[PBE0-D3(BJ)//ωB97X-D3(BJ)] gas-phase dissociative ionization e⁻ + LaMe3 → LaMe2⁺ + CH3 + 2 e⁻ (remark: not checked against measurements): 0 K thermochemical threshold energy = 7.85 eV
[transition-state theory on ωB97M-V//PBE0-D3(BJ) with Lindemann falloff] gas-phase reaction SiCl3OC(CH3)(CHC(CH3)(O)) → CH3CCC(CH3)O + SiCl3OH (remark: this method missed its lab check on main-group rates): log10(k/s⁻¹) at 300 °C and 100 Pa N2 = -13.5
[DFT-r2SCAN] bcc Mo Σ11 (332)[1-10] symmetric tilt grain boundary containing Zr, substituting on the most open Mo site, one solute atom per 0.93 nm² (remark: this method missed its lab check): segregation energy ΔE_seg from a bulk Mo substitutional site (negative if bound) = -0.81 eV
[HSE06 on r2SCAN geometries] Ga2O3 (amorphous), Ga atom (neighbours O at 1.85, 1.86 and 1.88 Å; H at 1.59 Å; nearest metal Ga at 3.03 Å; 1.59 Å from the defect) at an O vacancy holding one H (charge -1; as H on metal; the missing O was bonded to 3 Ga; nearest metals Ga at 1.3 Å, Ga at 1.8 Å, Ga at 2.5 Å, Ga at 3.0 Å and Ga at 3.1 Å) (remark: such values missed their lab check; a learned potential made the glass; metals trap two of the electrons, and in HSE06 such forms are almost never as stable as charge +1): ⁷¹Ga quadrupole coupling C_Q (eQV_zz/h) = 22.6 MHz, electric-field-gradient (EFG) asymmetry η = 0.36